Simulation summary

PW91 predicts that the Rh-Co compound RhCo in R-3m has a volume per atom of 12.8 Å³/atom.